DFT results

- intergranular diffusion of Ru along the Σ9 (114)[1-10] symmetric tilt boundary in bcc Mo: RPBE (remark: the same calculation in r2SCAN missed its lab check) total activation energy for diffusion along [1-10] 2.04 eV, total activation energy for diffusion along [22-1] 2.90 eV, minimum activation energy over directions, referenced to bulk diffusion -1.45 eV, Qgb,min − Q_bulk + E_seg -2.52 eV
- In diffusion along the Σ7 (21-30)[0001] symmetric tilt grain boundary in hcp Ru: RPBE (remark: the same calculation in r2SCAN missed its lab check; may depend on the cell's width) total activation energy for diffusion along [4-510] 4.25 eV, minimum activation energy over directions, referenced to bulk diffusion -1.12 eV, Qgb,min − Q_bulk + E_seg -2.87 eV
- diffusion of molybdenum in bulk iridium: PBEsol (remark: the same calculation in r2SCAN missed its lab check) Ea (diffusion, incl. any defect formation) 4.96 eV